Task: estimate the one-shot HSE06 on r2SCAN+rVV10 orbitals and geometries result for a free-standing (100) film of 7 cation layers cut from monoclinic (P21/c) ZrO2 (bare) (remark: not checked against measurements).
Answer: surface energy per unit area (mean of both faces) 1.85 J/m^2 and energy with respect to the bulk monoclinic (P21/c) phase 457.5 meV per cation